Computed values

r2SCAN meta-GGA predicts that CuHgInTe$_{3}$ (copper mercury indium telluride) in Cm, No. 8 has a cell volume per atom of 32.0 Å^3/atom.